When H5NBr2 (space group Imm2) is calculated with vdW-DF3-opt1, the minimum optical phonon frequency ω_min at the Γ point (imaginary modes negative) is 63.56 cm^-1.
We ran SevenNet-l3i5+D3(BJ) (machine-learned potential) on rhombohedral Al7P5As2 (space group R3m, No. 160) and found that its minimum optical phonon frequency ω_min at the Γ point (imaginary modes negative) is 45.96 cm^-1.
When tetragonal Hf4SnPbAs6 (space group I-42m, No. 121) ((100) biaxial strain, ε = +0.8%) is calculated with PBEsol, the minimum optical phonon frequency ω_min at the Γ point (imaginary modes negative) is 42.48 cm^-1.
We ran LC-ωPBE+SOC on rhombohedral TlAsS2 (space group R3m, No. 160) and found that its minimum optical phonon frequency ω_min at the Γ point (imaginary modes negative) is -178.0 cm^-1.